Computed values

In4GaP2As3 [Cm] by B1WC => calculated direct gap Eg,dir 0.713 eV